Relaxed structures from a DFT study of Hf(cyclo[CCHCHCHCH])CpCl adsorbed on Hf/N-terminated HfN(100)

They can include metastable forms and reference structures, such as a clean host or a free molecule. Learned potentials proposed many of the starting structures, and made any amorphous part.

A slab (C10ClH9Hf61N60), relaxed in rev-vdW-DF2 with the first 60 atoms held:
141
Lattice="13.205 0 0 -6.2141 11.6514 0 0 0 25" pbc="T T F"
N 0.01 0 6
Hf 8.166 0.388 6
N 3.117 0.777 6
Hf 11.273 1.165 6
N 6.224 1.554 6
Hf 1.175 1.942 6
N 9.331 2.33 6
Hf 4.282 2.719 6
N -0.767 3.107 6
Hf 7.389 3.495 6
N 2.34 3.884 6
Hf 10.496 4.272 6
N 5.447 4.661 6
Hf 0.398 5.049 6
N 8.554 5.437 6
Hf 3.505 5.826 6
N -1.544 6.214 6
Hf 6.613 6.603 6
N 1.563 6.991 6
Hf -3.485 7.379 6
N 4.671 7.768 6
Hf -0.378 8.156 6
N 7.778 8.544 6
Hf 2.729 8.933 6
N -2.32 9.321 6
Hf 5.836 9.71 6
N 0.787 10.098 6
Hf -4.262 10.486 6
N 3.894 10.875 6
Hf -1.155 11.263 6
Hf 0.01 0 8.265
N 8.166 0.388 8.265
Hf 3.117 0.777 8.265
N 11.273 1.165 8.265
Hf 6.224 1.554 8.265
N 1.175 1.942 8.265
Hf 9.331 2.33 8.265
N 4.282 2.719 8.265
Hf -0.767 3.107 8.265
N 7.389 3.495 8.265
Hf 2.34 3.884 8.265
N 10.496 4.272 8.265
Hf 5.447 4.661 8.265
N 0.398 5.049 8.265
Hf 8.554 5.437 8.265
N 3.505 5.826 8.265
Hf -1.544 6.214 8.265
N 6.613 6.603 8.265
Hf 1.563 6.991 8.265
N -3.485 7.379 8.265
Hf 4.671 7.768 8.265
N -0.378 8.156 8.265
Hf 7.778 8.544 8.265
N 2.729 8.933 8.265
Hf -2.32 9.321 8.265
N 5.836 9.71 8.265
Hf 0.787 10.098 8.265
N -4.262 10.486 8.265
Hf 3.894 10.875 8.265
N -1.155 11.263 8.265
Hf 8.168 0.383 10.532
Hf 11.27 1.163 10.536
Hf 1.172 1.943 10.525
Hf 4.291 2.725 10.531
Hf 7.389 3.499 10.526
Hf 10.494 4.272 10.54
Hf 0.395 5.052 10.535
Hf 3.512 5.828 10.512
Hf -3.491 7.376 10.525
Hf -0.374 8.152 10.534
Hf 2.736 8.924 10.49
Hf 5.839 9.692 10.512
Hf -4.269 10.471 10.525
Hf -1.153 11.261 10.529
N 3.113 0.774 10.572
N 6.23 1.553 10.563
N 9.327 2.327 10.572
N -0.765 3.105 10.554
N 2.343 3.889 10.57
N 5.449 4.671 10.593
N 8.548 5.444 10.613
N -1.547 6.217 10.579
Hf 6.604 6.613 10.64
N 1.57 6.99 10.602
N 4.666 7.766 10.552
N 7.78 8.544 10.58
N -2.32 9.315 10.569
N 0.791 10.093 10.576
N 3.897 10.864 10.603
N -6.21 11.642 10.57
Hf 0.013 0.019 12.709
Hf 3.124 0.774 12.714
Hf 6.229 1.53 12.709
Hf 9.345 2.31 12.719
Hf -0.774 3.104 12.714
Hf 2.316 3.87 12.71
N 3.483 5.791 12.74
Hf -1.526 6.207 12.726
N 2.704 8.949 12.667
Hf -2.31 9.325 12.713
N 5.849 9.731 12.75
Hf 0.791 10.091 12.73
N 7.391 3.469 12.813
Hf 5.426 4.631 12.807
Hf 8.578 5.416 12.79
Hf 1.586 7.011 12.796
N -3.467 7.38 12.806
Hf 4.625 7.785 12.82
Hf 7.777 8.564 12.841
N -4.249 10.505 12.807
Hf 3.885 10.846 12.783
N 8.168 0.377 12.856
N 11.275 1.15 12.874
N 1.175 1.936 12.857
N 4.278 2.707 12.856
N 10.494 4.268 12.884
N 0.409 5.049 12.872
N 6.605 6.615 12.854
N -0.375 8.152 12.857
N -1.157 11.256 12.865
H 5.397 3.581 15.12
Hf 6.352 6.701 15.079
C 4.347 7.84 15.138
H 2.67 6.337 15.326
C 2.966 7.39 15.278
C 4.243 9.279 15.345
H 8.066 4.005 15.402
H 5.105 9.944 15.427
Cl 7.859 8.657 15.455
C 2.117 8.474 15.608
C 2.909 9.647 15.644
C 5.86 4.41 15.671
C 7.282 4.58 15.891
H 1.061 8.402 15.873
H 2.572 10.64 15.945
C 5.189 5.204 16.661
H 4.113 5.295 16.779
C 7.444 5.492 16.971
C 6.159 5.863 17.45
H 8.395 5.854 17.355
H 5.953 6.57 18.25

A slab (C10ClH9Hf61N60), relaxed in rev-vdW-DF2 with the first 60 atoms held:
141
Lattice="13.205 0 0 -6.2141 11.6514 0 0 0 25" pbc="T T F"
N 0.01 0 6
Hf 8.166 0.388 6
N 3.117 0.777 6
Hf 11.273 1.165 6
N 6.224 1.554 6
Hf 1.175 1.942 6
N 9.331 2.33 6
Hf 4.282 2.719 6
N -0.767 3.107 6
Hf 7.389 3.495 6
N 2.34 3.884 6
Hf 10.496 4.272 6
N 5.447 4.661 6
Hf 0.398 5.049 6
N 8.554 5.437 6
Hf 3.505 5.826 6
N -1.544 6.214 6
Hf 6.613 6.603 6
N 1.563 6.991 6
Hf -3.485 7.379 6
N 4.671 7.768 6
Hf -0.378 8.156 6
N 7.778 8.544 6
Hf 2.729 8.933 6
N -2.32 9.321 6
Hf 5.836 9.71 6
N 0.787 10.098 6
Hf -4.262 10.486 6
N 3.894 10.875 6
Hf -1.155 11.263 6
Hf 0.01 0 8.265
N 8.166 0.388 8.265
Hf 3.117 0.777 8.265
N 11.273 1.165 8.265
Hf 6.224 1.554 8.265
N 1.175 1.942 8.265
Hf 9.331 2.33 8.265
N 4.282 2.719 8.265
Hf -0.767 3.107 8.265
N 7.389 3.495 8.265
Hf 2.34 3.884 8.265
N 10.496 4.272 8.265
Hf 5.447 4.661 8.265
N 0.398 5.049 8.265
Hf 8.554 5.437 8.265
N 3.505 5.826 8.265
Hf -1.544 6.214 8.265
N 6.613 6.603 8.265
Hf 1.563 6.991 8.265
N -3.485 7.379 8.265
Hf 4.671 7.768 8.265
N -0.378 8.156 8.265
Hf 7.778 8.544 8.265
N 2.729 8.933 8.265
Hf -2.32 9.321 8.265
N 5.836 9.71 8.265
Hf 0.787 10.098 8.265
N -4.262 10.486 8.265
Hf 3.894 10.875 8.265
N -1.155 11.263 8.265
Hf 8.184 0.377 10.521
Hf 11.273 1.136 10.528
Hf 1.167 1.929 10.521
Hf 4.28 2.721 10.524
Hf 7.384 3.494 10.523
Hf 10.5 4.269 10.524
Hf 0.399 5.047 10.526
Hf 3.514 5.837 10.535
Hf 6.606 6.616 10.526
Hf -3.496 7.386 10.538
Hf -0.377 8.15 10.523
Hf 2.751 8.944 10.52
Hf -4.283 10.482 10.527
Hf -1.158 11.264 10.525
N 3.11 0.773 10.565
N 6.228 1.549 10.568
N 9.335 2.325 10.568
N -0.769 3.095 10.569
N 2.337 3.88 10.569
N 5.448 4.666 10.564
N 8.55 5.436 10.559
N -1.546 6.213 10.567
N 1.571 6.998 10.567
N 4.679 7.781 10.622
N 7.769 8.547 10.561
N -2.325 9.323 10.564
Hf 5.829 9.717 10.625
N 0.791 10.094 10.569
N 3.893 10.871 10.562
N -6.207 11.648 10.588
Hf 3.126 0.777 12.709
Hf 6.22 1.551 12.711
Hf 9.324 2.34 12.709
Hf -0.769 3.114 12.71
Hf 2.344 3.889 12.712
Hf 5.445 4.642 12.711
Hf 8.556 5.418 12.699
Hf -1.544 6.208 12.717
Hf 1.548 6.979 12.71
Hf -2.305 9.325 12.706
Hf 0.775 10.095 12.71
N 8.138 0.403 12.8
N 11.262 1.177 12.823
N 1.184 1.956 12.79
N 6.622 6.578 12.794
N -3.47 7.364 12.839
Hf 4.66 7.74 12.834
Hf 7.81 8.525 12.763
N 2.705 8.915 12.768
N -4.24 10.484 12.813
Hf 0.023 0.007 12.853
N 4.276 2.717 12.857
N 7.385 3.49 12.857
N 10.497 4.266 12.859
N 0.397 5.042 12.858
N 3.502 5.823 12.874
N -0.375 8.152 12.857
Hf 3.844 10.9 12.885
N -1.154 11.262 12.862
N 5.841 9.697 12.996
H 8.697 7.877 14.764
C 3.66 10.638 15.121
H 6.45 6.428 15.266
H 2.858 8.531 15.293
Cl 0.214 0.156 15.375
C 7.877 8.165 15.441
Hf 5.789 9.589 15.441
C 3.411 9.35 15.747
C 6.764 7.317 15.802
H 10.84 0.793 16.005
C 4.262 11.428 16.143
C 8.08 9.088 16.511
H -4.357 9.857 16.537
C 6.296 7.759 17.061
C 3.893 9.378 17.084
C 4.454 10.665 17.322
C 7.106 8.859 17.492
H 5.498 7.293 17.628
H 3.797 8.586 17.822
H 4.904 11.007 18.252
H 6.99 9.417 18.417

A slab (C10ClH9Hf61N60), relaxed in rev-vdW-DF2 with the first 60 atoms held:
141
Lattice="13.205 0 0 -6.2141 11.6514 0 0 0 25" pbc="T T F"
N 0.01 0 6
Hf 8.166 0.388 6
N 3.117 0.777 6
Hf 11.273 1.165 6
N 6.224 1.554 6
Hf 1.175 1.942 6
N 9.331 2.33 6
Hf 4.282 2.719 6
N -0.767 3.107 6
Hf 7.389 3.495 6
N 2.34 3.884 6
Hf 10.496 4.272 6
N 5.447 4.661 6
Hf 0.398 5.049 6
N 8.554 5.437 6
Hf 3.505 5.826 6
N -1.544 6.214 6
Hf 6.613 6.603 6
N 1.563 6.991 6
Hf -3.485 7.379 6
N 4.671 7.768 6
Hf -0.378 8.156 6
N 7.778 8.544 6
Hf 2.729 8.933 6
N -2.32 9.321 6
Hf 5.836 9.71 6
N 0.787 10.098 6
Hf -4.262 10.486 6
N 3.894 10.875 6
Hf -1.155 11.263 6
Hf 0.01 0 8.265
N 8.166 0.388 8.265
Hf 3.117 0.777 8.265
N 11.273 1.165 8.265
Hf 6.224 1.554 8.265
N 1.175 1.942 8.265
Hf 9.331 2.33 8.265
N 4.282 2.719 8.265
Hf -0.767 3.107 8.265
N 7.389 3.495 8.265
Hf 2.34 3.884 8.265
N 10.496 4.272 8.265
Hf 5.447 4.661 8.265
N 0.398 5.049 8.265
Hf 8.554 5.437 8.265
N 3.505 5.826 8.265
Hf -1.544 6.214 8.265
N 6.613 6.603 8.265
Hf 1.563 6.991 8.265
N -3.485 7.379 8.265
Hf 4.671 7.768 8.265
N -0.378 8.156 8.265
Hf 7.778 8.544 8.265
N 2.729 8.933 8.265
Hf -2.32 9.321 8.265
N 5.836 9.71 8.265
Hf 0.787 10.098 8.265
N -4.262 10.486 8.265
Hf 3.894 10.875 8.265
N -1.155 11.263 8.265
Hf 8.17 0.385 10.524
Hf 11.274 1.163 10.526
Hf 1.183 1.953 10.535
Hf 4.276 2.732 10.526
Hf 7.378 3.502 10.538
Hf 10.497 4.266 10.523
Hf 0.421 5.06 10.52
Hf 6.592 6.598 10.528
Hf -3.488 7.38 10.525
Hf -0.36 8.145 10.521
Hf 2.729 8.903 10.528
Hf 5.827 9.696 10.521
Hf -4.265 10.488 10.524
Hf -1.16 11.261 10.523
N 3.118 0.782 10.564
N 6.22 1.552 10.559
N 9.328 2.329 10.567
N -0.76 3.114 10.567
N 2.348 3.897 10.622
N 5.439 4.663 10.561
N 8.55 5.439 10.564
Hf 3.498 5.833 10.625
N -1.539 6.21 10.569
N 1.562 6.987 10.562
N 4.667 7.764 10.588
N 7.77 8.541 10.565
N -2.317 9.316 10.568
N 0.791 10.092 10.568
N 3.892 10.862 10.569
N -6.207 11.647 10.569
Hf 0.013 0.005 12.712
Hf 3.115 0.758 12.711
Hf 6.226 1.534 12.699
Hf 9.33 2.324 12.717
Hf -0.783 3.094 12.71
Hf 8.569 5.441 12.707
Hf -1.556 6.211 12.71
Hf 7.786 8.544 12.709
Hf -2.325 9.318 12.711
Hf 0.78 10.108 12.709
Hf 3.892 10.881 12.71
N 4.291 2.694 12.794
N 7.405 3.48 12.839
Hf 2.329 3.856 12.834
Hf 5.479 4.641 12.763
N 0.374 5.031 12.766
N 6.635 6.6 12.814
N -0.407 8.171 12.801
N 2.717 8.944 12.823
N 5.845 9.723 12.791
N 8.166 0.382 12.859
N 11.271 1.158 12.858
N 1.171 1.938 12.874
N 10.499 4.268 12.857
Hf 1.513 7.017 12.885
N -3.485 7.378 12.862
Hf 4.683 7.773 12.853
N -4.269 10.485 12.857
N -1.159 11.257 12.857
N 3.51 5.812 12.996
H 6.361 3.985 14.762
C 1.325 6.748 15.121
H 4.114 2.536 15.266
H 0.523 4.64 15.279
C 5.541 4.274 15.439
Hf 3.453 5.698 15.441
Cl 4.867 7.919 15.376
C 1.076 5.456 15.739
C 4.429 3.426 15.801
H 2.287 8.55 16.018
C 1.924 7.533 16.149
C 5.746 5.197 16.507
H 6.513 5.966 16.532
C 3.962 3.869 17.061
C 1.553 5.477 17.078
C 2.111 6.763 17.325
C 4.772 4.97 17.49
H 3.165 3.403 17.629
H 1.455 4.68 17.811
H 2.557 7.101 18.259
H 4.657 5.528 18.415

A slab (C10ClH9Hf61N60), relaxed in rev-vdW-DF2 with the first 60 atoms held:
141
Lattice="13.205 0 0 -6.2141 11.6514 0 0 0 25" pbc="T T F"
N 0.01 0 6
Hf 8.166 0.388 6
N 3.117 0.777 6
Hf 11.273 1.165 6
N 6.224 1.554 6
Hf 1.175 1.942 6
N 9.331 2.33 6
Hf 4.282 2.719 6
N -0.767 3.107 6
Hf 7.389 3.495 6
N 2.34 3.884 6
Hf 10.496 4.272 6
N 5.447 4.661 6
Hf 0.398 5.049 6
N 8.554 5.437 6
Hf 3.505 5.826 6
N -1.544 6.214 6
Hf 6.613 6.603 6
N 1.563 6.991 6
Hf -3.485 7.379 6
N 4.671 7.768 6
Hf -0.378 8.156 6
N 7.778 8.544 6
Hf 2.729 8.933 6
N -2.32 9.321 6
Hf 5.836 9.71 6
N 0.787 10.098 6
Hf -4.262 10.486 6
N 3.894 10.875 6
Hf -1.155 11.263 6
Hf 0.01 0 8.265
N 8.166 0.388 8.265
Hf 3.117 0.777 8.265
N 11.273 1.165 8.265
Hf 6.224 1.554 8.265
N 1.175 1.942 8.265
Hf 9.331 2.33 8.265
N 4.282 2.719 8.265
Hf -0.767 3.107 8.265
N 7.389 3.495 8.265
Hf 2.34 3.884 8.265
N 10.496 4.272 8.265
Hf 5.447 4.661 8.265
N 0.398 5.049 8.265
Hf 8.554 5.437 8.265
N 3.505 5.826 8.265
Hf -1.544 6.214 8.265
N 6.613 6.603 8.265
Hf 1.563 6.991 8.265
N -3.485 7.379 8.265
Hf 4.671 7.768 8.265
N -0.378 8.156 8.265
Hf 7.778 8.544 8.265
N 2.729 8.933 8.265
Hf -2.32 9.321 8.265
N 5.836 9.71 8.265
Hf 0.787 10.098 8.265
N -4.262 10.486 8.265
Hf 3.894 10.875 8.265
N -1.155 11.263 8.265
Hf 8.155 0.396 10.525
Hf 11.272 1.165 10.529
Hf 1.19 1.933 10.53
Hf 4.281 2.691 10.541
Hf 7.381 3.483 10.531
Hf 10.495 4.276 10.53
Hf 0.397 5.051 10.53
Hf 3.506 5.826 10.53
Hf 6.612 6.601 10.528
Hf -3.472 7.4 10.528
Hf -0.401 8.169 10.529
Hf 2.735 8.93 10.527
Hf 5.835 9.709 10.527
Hf -4.234 10.493 10.529
Hf -1.181 11.267 10.537
N 3.119 0.771 10.608
N 6.218 1.544 10.598
N 9.328 2.331 10.567
N -0.763 3.105 10.567
N 2.344 3.88 10.563
N 5.444 4.65 10.566
N 8.554 5.442 10.571
N -1.545 6.219 10.571
N 1.555 6.997 10.569
N 4.675 7.764 10.561
N 7.785 8.552 10.573
N -2.318 9.329 10.578
N 0.783 10.1 10.573
N 3.888 10.878 10.567
N -6.196 11.648 10.582
Hf 13.203 0 12.724
Hf 9.334 2.331 12.714
Hf -0.772 3.113 12.714
Hf 2.336 3.893 12.708
Hf 5.447 4.667 12.711
Hf 8.553 5.433 12.713
Hf -1.542 6.214 12.72
Hf 1.569 6.989 12.713
Hf 4.669 7.768 12.715
Hf 7.768 8.539 12.715
Hf 0.798 10.095 12.71
Hf 3.899 10.871 12.714
N 8.176 0.381 12.811
Hf 6.219 1.55 12.833
N 1.165 1.946 12.838
N 4.275 2.735 12.828
N 7.388 3.498 12.841
N -3.489 7.38 12.831
N -0.372 8.157 12.836
N -4.287 10.475 12.796
N -1.119 11.249 12.757
Hf 3.093 0.78 12.885
N 11.269 1.168 12.861
N 10.493 4.276 12.861
N 0.395 5.054 12.86
N 3.506 5.826 12.862
N 6.616 6.6 12.856
N 2.73 8.931 12.859
Hf -2.325 9.329 12.936
N 5.838 9.709 12.864
H 1.539 2.294 15.239
C -2.295 9.696 15.178
H 3.946 3.564 15.42
Cl 6.389 1.239 15.479
H -0.111 9.74 15.727
H -4.462 9.935 15.722
Hf 4.046 0.431 16.003
C 2.282 2.177 16.023
C -1.154 9.848 16.034
C -3.418 9.928 16.044
C 3.507 2.899 16.163
C 2.138 1.376 17.195
H 1.298 0.721 17.413
C 4.101 2.548 17.394
C -2.982 10.167 17.372
C -1.559 10.164 17.37
H 5.065 2.897 17.757
C 3.275 1.591 18.032
H -0.914 10.297 18.236
H -3.613 10.359 18.237
H 3.457 1.134 19
